{"formula": "GaCu3Hf2", "sg": "Fmmm, #69", "case": "Ag replacing Cu (Ag(Cu)) (site 1 of 2), doped with 16.7% silver", "xc": "r²SCAN", "density of states N(E) averaged over approximately EF ± 0.4 eV [states/eV per atom]": 0.638}
{"formula": "W4Ta2CN5", "sg": "P3m1, #156", "xc": "HSE", "density of states N(E) averaged over approximately EF ± 0.4 eV [states/eV per atom]": 0.282}